{"compound": "VCr2Mn(100) surface", "space_group": "I4/mmm", "system": "4.0-Å-thick slab", "method": "DFT (r2SCAN)", "remark": "doubtful: it includes the strain energy of another functional's geometry", "surface energy γ [J/m²]": 3.3}
{"compound": "MgCu2In", "space_group": "Fm-3m", "method": "PET-OMat-S (machine-learned potential)", "atomic volume [Å^3/atom]": 16}
{"compound": "ordered Si1.5Ge0.5C", "space_group": "P-4m2", "system": "neutral carbon self-interstitial (C_i), 48-atom simulation cell, with respect to the elemental phases", "method": "PET-MAD-S 1.6 (machine-learned potential)", "formation enthalpy [eV]": 2.9}
{"compound": "Y8Ge5Te", "space_group": "I-4", "method": "SCAN", "DOS within ~0.4 eV of E_F [states/eV per atom]": 0.660}
{"compound": "Ni3Au2In2", "space_group": "R-3m", "method": "rMS-RPBEl", "DOS within ~0.2 eV of E_F [states/eV per atom]": 0.579}
{"compound": "Y3C", "space_group": "R-3m", "method": "rMS-RPBEl", "calculated energy gap [eV]": 0.0}
{"compound": "Pt3Ag", "space_group": "P-6m2", "system": "neutral N interstitial, 36-atom cell", "method": "r2SCAN+rVV10", "DOS within ~0.4 eV of E_F [states/eV per atom]": 0.933}
{"compound": "MgCu6Zn6", "space_group": "P6/mmm", "system": "neutral zinc vacancy (VZn) (6-fold site), 39-atom simulation cell, with respect to the elemental phases", "method": "vdW-DF3-opt1", "remark": "doubtful: it includes the strain energy of another functional's geometry", "formation enthalpy [eV]": 1.1}
{"compound": "Heusler FeCo2Ge", "space_group": "Fm-3m", "system": "Cd substituting for Ge, 1 in 8", "method": "DFT (r2SCAN)", "DOS within ~0.4 eV of E_F [states/eV per atom]": 0.213, "spin polarization near the Fermi level [%]": 50.56, "M_tot per cell [μ_B]": 46, "largest atomic spin magnetic moment [μ_B]": 3.112}
{"compound": "anti-ReO3-type sodium nitride", "system": "phosphorus substitutional on nitrogen (PN), 1 of 8 replaced", "method": "revTPSS", "remark": "doubtful: it includes the strain energy of another functional's geometry", "substitution energy [eV]": -1.8}
{"compound": "Ti3NiS6", "space_group": "R-3", "system": "platinum substitutional on titanium (PtTi) (site 2 of 2), 16.7% Pt-doped", "method": "BEEF-vdW", "DOS within ~0.4 eV of E_F [states/eV per atom]": 0.554}
{"compound": "BePbSb2", "space_group": "I-42d", "method": "DFT (r2SCAN)", "DOS within ~0.4 eV of E_F [states/eV per atom]": 0.139}
{"compound": "V8N", "space_group": "P4_2/mnm", "method": "hybrid DFT (HSE06)", "remark": "doubtful: it includes the strain energy of another functional's geometry", "formation energy [eV per atom]": -0.4}
{"compound": "PtNiO2", "space_group": "R-3m", "method": "DFT-PBEsol", "remark": "not the ground state", "calculated energy gap [eV]": 0.0}
{"compound": "Y2FeZnC", "space_group": "P4/mmm", "system": "neutral Y-on-Zn antisite, 30-atom cell, from the pure elements", "method": "DFT-PBEsol", "formation enthalpy [eV]": 2.2}
{"compound": "GaAl2PAs2(001) surface", "space_group": "Immm", "system": "11.3-Å-thick slab", "method": "optB88-vdW", "workfunction [eV]": 4.7}
{"compound": "Ti4AlAsN2", "space_group": "P-6m2", "system": "neutral aluminum self-interstitial (Al_i), 32-atom simulation cell, with respect to the elemental phases", "method": "PET-OMat-S (machine-learned potential)", "formation enthalpy [eV]": 1.8}
{"compound": "vanadyl trifluoride", "space_group": "P2_1/c", "method": "HSE06+D3(BJ)", "calculated energy gap [eV]": 5.4}
{"compound": "Ba4SrAu(010) surface", "space_group": "P2_1/m", "system": "16.7-Å-thick slab", "method": "DFT-PBEsol", "calculated energy gap [eV]": 0.0}
{"compound": "K2Na2HgAs2(0001) surface", "space_group": "R-3m", "system": "9.4-Å-thick slab", "method": "DFT (LDA)", "electron affinity χ [eV]": 1.7}
{"compound": "HfSi2O6", "space_group": "C2/c", "method": "mBEEF", "remark": "doubtful: it includes the strain energy of another functional's geometry", "formation energy [eV per atom]": -3.3}
{"compound": "PtPd5(11-20) surface", "space_group": "P-6m2", "system": "5.4-Å-thick slab", "method": "r2SCAN+SOC", "remark": "doubtful: it includes the strain energy of another functional's geometry", "surface energy γ [J/m²]": 1.8}
{"compound": "SrCaSb", "space_group": "I4/mmm", "system": "tin substitutional on antimony (SnSb), 1 of 10 replaced", "method": "r2SCAN+rVV10", "M_tot per cell [μ_B]": 1, "largest atomic spin magnetic moment [μ_B]": 0.030}
{"compound": "ordered CdS0.5Se0.5(110) surface", "space_group": "I-42d", "system": "4.2-Å-thick slab", "method": "DFT-PBEsol", "surface energy γ [J/m²]": 0.3}